Calculated properties

[r2SCAN+U+rVV10] MgMo2O4 (Fd-3m): average volume per atom = 12.0 Å³/atom
[PBEsol+DMFT at 600 K with U = 2.1 eV, J = 0.7 eV and a fixed double counting, paramagnetic] RaPd2P4 (I4/mmm), u: 2.1, j: 0.7, double counting: fixed, bands: pbesol, kelvin: 600: paramagnetic DMFT band gap = 0.0 eV, mass enhancement m*/m from DFT+DMFT = 1.00, DMFT Sommerfeld coefficient C_el/T per formula unit = 4.8 mJ/(mol K²), max. long-lived local moment m_z (DMFT, PM phase) = 0.01 Bohr magnetons, largest instantaneous local magnetic moment along one axis from DMFT = 0.787 Bohr magnetons
[r²SCAN] Ti4TaRe (P4/mmm): average volume per atom = 16.8 Å³/atom
[r2SCAN+rVV10] SrCaMgAs2 (Cmc21), (130) surface: VBM depth below vacuum = 3.28 eV
[r²SCAN] Mn2Fe3Al4 (I4/mmm), NM calculation: volumetric mass density = 6.21 g/cm^3, cohesive energy per atom = 3.92 eV/atom, electronic DOS g(E_F) = 1.082 per eV per atom
[r²SCAN] Cu4S3Br (Pmn2_1), (110) surface plane: γ_surf = 0.38 J m-2
[r2SCAN+DMFT at 600 K with a fixed double counting] NiRh3 (I4/mmm), double counting: fixed, bands: r2scan, kelvin: 600: proportion of states on the magnetic ions at the poorer edge of the DMFT band gap, defined as 0 if the gap is absent or set by a broad band = 0.00 %
[r²SCAN] Li3CuV4O12 (C2): magnetization M = 0.00 μ_B/atom